With r2SCAN+rVV10, we obtain for butanal adsorbed on bare monoclinic WO3(001) (coverage 0.92 per nm², intact) a net charge of the adsorbed species by Bader partitioning of 0.09 e and a vacuum-level change caused by the adsorbate of -1.09 eV. Calculations on CHF3 adsorbed on the hydroxylated (10-10) surface of wurtzite ZnO carrying 3.0 terminal OH, 3.0 bridging OH and 3.0 H2O per nm² (coverage 0.75 per nm², intact) with r2SCAN+rVV10 yield a net charge of the adsorbed species by Bader partitioning of -0.02 e and a vacuum-level change caused by the adsorbate of 0.06 eV. With r2SCAN+rVV10, we obtain for butanal adsorbed on bare Co(0001) (coverage 1.19 per nm², intact) a net charge of the adsorbed species by Bader partitioning of -0.58 e, an adsorption-induced work function change of -0.90 eV and a magnitude of the net Hirshfeld spin moment on the adsorbate of 0.07 μ_B. Calculations on Si2H6 on defective single-layer MoS2 (unsupported), with 1 in 16 S sites of the top S layer vacant (coverage 0.72 per nm², intact) with r2SCAN+rVV10 (remark: at best metastable, as a reacted form is lower in r2SCAN+rVV10; some Bader basins are ill defined) yield a net charge of the adsorbed species by Bader partitioning of -0.01 e. With rev-vdW-DF2, we obtain for the C(CHC)CH(O)CHCHCHCH ring adsorbed on Ru(10-15) a net charge of the adsorbed species by Bader analysis of -1.42 e, a work function shift on adsorption at 1 adsorbate per 1.35 nm² of -0.34 eV and a highest unscaled harmonic adsorbate frequency ω_max of 3074 cm-1. With r2SCAN+rVV10, we obtain for RuCp2 adsorbed on dried amorphous SiO2, with strained, exposed Si and 1.4 free OH per nm² (coverage 0.69 per nm², intact) (remark: one small patch, and a learned potential made the glass; the surface is metastable, as it has a lower form) a net charge of the adsorbed species by Bader partitioning of 0.04 e and a vacuum-level change caused by the adsorbate of -0.20 eV. Calculations on Mo(N(CH3)2)* on Mo(321) with rev-vdW-DF2 yield a net charge of the adsorbed species by Bader analysis of -0.31 e, a work function shift on adsorption at 1 adsorbate per 1.11 nm² of -0.52 eV and a highest unscaled harmonic adsorbate frequency ω_max of 2957 cm-1. With r2SCAN+rVV10, we obtain for butanal adsorbed on Si(100)-(2×1), with one Cl on each dimer atom (coverage 0.85 per nm², intact) (remark: at best metastable, as a reacted form is lower in r2SCAN+rVV10) a net charge of the adsorbed species by Bader partitioning of 0.00 e and a vacuum-level change caused by the adsorbate of -0.37 eV. Calculations on SiH2(NHtBu)2 adsorbed on bare AlN(10-10) (coverage 0.59 per nm², intact) with r2SCAN+rVV10 (remark: partly dissociated, with a bond stretched by over 18%) yield a net charge of the adsorbed species by Bader partitioning of -0.15 e and a vacuum-level change caused by the adsorbate of -0.66 eV. Calculations on Al(CH3)Cp adsorbed on Al/Sc-terminated Al3Sc(111) with rev-vdW-DF2 yield a net charge of the adsorbed species by Bader analysis of -0.46 e, a work function shift on adsorption at 1 adsorbate per 1.16 nm² of -0.41 eV and a highest unscaled harmonic adsorbate frequency ω_max of 3131 cm-1. Calculations on AlH3Cl on the γ-TiAl(110) surface terminated by Al with rev-vdW-DF2 (remark: a bond is so stretched that an adsorbate may be little more than its pieces) yield a net charge of the adsorbed species by Bader analysis of -1.78 e, a work function shift on adsorption at 1 adsorbate per 1.37 nm² of 0.45 eV and a highest unscaled harmonic adsorbate frequency ω_max of 1327 cm-1. Calculations on Mo(NH2)(PF3)3 adsorbed on Mo/N-terminated β-Mo2N(001) with rev-vdW-DF2 yield a net charge of the adsorbed species by Bader analysis of -1.20 e, a work function shift on adsorption at 1 adsorbate per 1.62 nm² of 0.87 eV and a highest unscaled harmonic adsorbate frequency ω_max of 3443 cm-1. With r2SCAN+rVV10, we obtain for CO2 adsorbed on bare TiN(111), ending in Ti (coverage 1.08 per nm², intact) (remark: the slab's magnetism is unchecked; the slab's magnetism is probably much exaggerated; at best metastable, as a reacted form is lower in r2SCAN+rVV10) a net charge of the adsorbed species by Bader partitioning of -1.95 e, an adsorption-induced work function change of 0.01 eV and a magnitude of the net Hirshfeld spin moment on the adsorbate of 0.01 μ_B. With r2SCAN+rVV10, we obtain for the Cl adatom on hydroxylated monoclinic ZrO2(-111) with 4.5 bridging OH per nm² (coverage 0.75 per nm²) a net charge of the adsorbed species by Bader partitioning of -0.74 e, a vacuum-level change caused by the adsorbate of 0.51 eV and a magnitude of the net Hirshfeld spin moment on the adsorbate of 0.02 μ_B. Calculations on Ti(CH3CH(CH3)O)3(CH3C(CH3)O) adsorbed on Si-terminated C49-TiSi2(021) (axes a < c < b) with rev-vdW-DF2 yield a net charge of the adsorbed species by Bader analysis of -0.98 e, a work function shift on adsorption at 1 adsorbate per 1.9 nm² of -1.23 eV and a highest unscaled harmonic adsorbate frequency ω_max of 3026 cm-1. With rev-vdW-DF2, we obtain for CO adsorbed on the Si-terminated CoSi2(111) surface pre-covered by 2.7 Co nm⁻² (1.12 nm² cell) (remark: the program warned about an electronic state) a net charge of the adsorbed species by Bader analysis of -0.23 e, a work function change upon adsorption, ΔΦ of 0.34 eV and a highest unscaled harmonic adsorbate frequency ω_max of 1984 cm-1. Calculations on SiCl2I adsorbed on Si-terminated TaSi2(10-12) with rev-vdW-DF2 yield a net charge of the adsorbed species by Bader analysis of -0.47 e, a work function shift on adsorption at 1 adsorbate per 1.53 nm² of 0.18 eV and a highest unscaled harmonic adsorbate frequency ω_max of 481 cm-1. With rev-vdW-DF2, we obtain for the CH3O/Pt(111) adsorption system a net charge of the adsorbed species by Bader analysis of -0.34 e, a work function shift on adsorption at 1 adsorbate per 1.29 nm² of -0.56 eV and a highest unscaled harmonic adsorbate frequency ω_max of 3023 cm-1. Calculations on Si/Ti-terminated Ti5Si3(0001) with adsorbed SiClF with rev-vdW-DF2 (remark: the program warned about an electronic state) yield a net charge of the adsorbed species by Bader analysis of -0.99 e, a work function shift on adsorption at 1 adsorbate per 1.44 nm² of 0.19 eV and a highest unscaled harmonic adsorbate frequency ω_max of 561 cm-1. With rev-vdW-DF2, we obtain for cyclo[CCHCHCHCH] adsorbed on Si-terminated NbSi2(10-12) (remark: the surface itself rearranges) a net charge of the adsorbed species by Bader analysis of -1.11 e, a work function shift on adsorption at 1 adsorbate per 1.53 nm² of -0.51 eV and a highest unscaled harmonic adsorbate frequency ω_max of 3137 cm-1. Calculations on Hf(NMe2)4 adsorbed on aminated monoclinic HfO2(001), with 3.8 bridging NH2 and 3.8 bridging OH per nm² (coverage 0.95 per nm², intact) with r2SCAN+rVV10 (remark: the surface is metastable, as it has a lower form; at best metastable, as a reacted form is lower in r2SCAN+rVV10) yield a net charge of the adsorbed species by Bader partitioning of 0.00 e and a vacuum-level change caused by the adsorbate of 0.06 eV. With r2SCAN+rVV10, we obtain for OH adsorbed on bare In0.5Ga0.5As(110) (coverage 0.69 per nm², intact) (remark: the alloy is an ordered stand-in) a net charge of the adsorbed species by Bader partitioning of -0.65 e, a vacuum-level change caused by the adsorbate of 0.26 eV and a magnitude of the net Hirshfeld spin moment on the adsorbate of 0.00 μ_B. Calculations on NH adsorbate on PtSi(011) with Si termination, indexed with axes b < a < c with rev-vdW-DF2 (remark: the surface itself rearranges) yield a net charge of the adsorbed species by Bader analysis of -1.42 e, a work function shift on adsorption at 1 adsorbate per 1.58 nm² of -0.29 eV and a highest unscaled harmonic adsorbate frequency ω_max of 3463 cm-1. With r2SCAN+rVV10, we obtain for Ru(C5H5)2 adsorbed on the clean W(110) surface (coverage 0.88 per nm², intact) (remark: partly dissociated, with a bond stretched by over 18%) a net charge of the adsorbed species by Bader partitioning of -1.66 e and an adsorption-induced work function change of -1.51 eV. With r2SCAN+rVV10, we obtain for atomic H adsorbed on fluorinated β-Ga2O3(010), with 2.9 terminal F and 8.7 bridging F per nm² (coverage 0.73 per nm²) (remark: a self-trapped state could be lower; the gap nearly closes, so it's sensitive to the cell and method; the surface is metastable, as it has a lower form) a net charge of the adsorbed species by Bader partitioning of 0.62 e, a vacuum-level change caused by the adsorbate of -0.39 eV and a magnitude of the net Hirshfeld spin moment on the adsorbate of 0.00 μ_B. Calculations on NMe3 adsorbed on fluorinated α-Al2O3(0001), with 15.3 bridging F per nm² (coverage 0.73 per nm², intact) with r2SCAN+rVV10 yield a net charge of the adsorbed species by Bader partitioning of 0.04 e and a vacuum-level change caused by the adsorbate of -0.26 eV. Calculations on the Si2H6/anatase TiO2(101) adsorption system with a bare substrate (coverage 0.86 per nm², intact) with r2SCAN+rVV10 (remark: at best metastable, as a reacted form is lower in r2SCAN+rVV10; some Bader basins are ill defined) yield a net charge of the adsorbed species by Bader partitioning of 0.06 e. With rev-vdW-DF2, we obtain for Mo(N(CH3)2)4 adsorbed on Si-terminated tetragonal MoSi2(112) precovered with 3.6 N(CH3)2 per nm² (1.65 nm² cell) a net charge of the adsorbed species by Bader analysis of 0.25 e, a work function change upon adsorption, ΔΦ of -0.86 eV and a highest unscaled harmonic adsorbate frequency ω_max of 3040 cm-1. With rev-vdW-DF2, we obtain for H2 adsorbed on Ir(111) precovered with 9.7 O per nm² (1.03 nm² cell) (remark: the search may have missed a lower arrangement of the layer) a net charge of the adsorbed species by Bader analysis of 0.00 e, a work function change upon adsorption, ΔΦ of -0.02 eV and a highest unscaled harmonic adsorbate frequency ω_max of 4274 cm-1. Calculations on the CCCH2CHCHCCH2CH ring adsorbed on Rh(111) with rev-vdW-DF2 yield a net charge of the adsorbed species by Bader analysis of -0.50 e, a work function shift on adsorption at 1 adsorbate per 1.01 nm² of -0.99 eV and a highest unscaled harmonic adsorbate frequency ω_max of 2999 cm-1. Calculations on F2 adsorbed on 4H-SiC(0001), with one OH on each top Si atom (coverage 1.02 per nm², intact) with r2SCAN+rVV10 (remark: an idealized termination; at best metastable, as a reacted form is lower in r2SCAN+rVV10) yield a net charge of the adsorbed species by Bader partitioning of -0.06 e and a vacuum-level change caused by the adsorbate of 0.17 eV. Calculations on Ni(CH2CCH2)Cp adsorbed on Si-terminated NiSi2(111) with rev-vdW-DF2 yield a net charge of the adsorbed species by Bader analysis of -1.25 e, a work function shift on adsorption at 1 adsorbate per 1.15 nm² of -0.56 eV and a highest unscaled harmonic adsorbate frequency ω_max of 3117 cm-1.